## Ge2 Li3 Mg1 Pd2 (P3m1)
DFT (r2SCAN) results
total solar absorptance of a smooth, flat surface: 36 %
negative of the ratio of the real to the imaginary part of the permittivity at 633 nm: 0.82
reflectivity R(λ = 633 nm): 65 %
daylight transmittance at a film thickness of 10 nm: 50 %
ΔR between polarizations at 633 nm: 40 points
intermediate principal plasma energy normalized to the largest: 1

## Ga2 Lu1 Ni1 (Cmcm)
DFT (r2SCAN) results
total solar absorptance of a smooth, flat surface: 44 %
negative of the ratio of the real to the imaginary part of the permittivity at 633 nm: 0.12
reflectivity R(λ = 633 nm): 60 %
daylight transmittance at a film thickness of 10 nm: 24 %
ΔR between polarizations at 633 nm: 7 points
imaginary part of the interband dielectric function averaged over 800–2500 nm: 25.8

## Cu1 K1 Te3 Ti1 (Cmcm), wavelength: 633, thickness: 10
r²SCAN+rVV10 results
total solar absorptance of a smooth, flat surface: 63 %
daylight transmittance at a film thickness of 10 nm: 61 %
width of the energy window where the principal components of Re ε differ in sign: 0.00 eV
ΔR between polarizations at 633 nm: 30 points

## Ba2 N1 (R-3m)
r²SCAN+rVV10 results
total solar absorptance of a smooth, flat surface: 72 %
negative of the ratio of the real to the imaginary part of the permittivity at 633 nm: 0.00
reflectivity R(λ = 633 nm): 26 %
daylight transmittance at a film thickness of 10 nm: 51 %
ΔR between polarizations at 633 nm: 11 points